Computed values

r2SCAN+rVV10//rev-vdW-DF2 predicts that the dissociation of adsorbed RuO(C6H6) into adsorbed Ru(C6H6) and O on Ru(0001) (remark: the same calculation in rev-vdW-DF2 missed its lab check) has an intrinsic activation energy of the surface step, from the adsorbed reactant of 0.35 eV.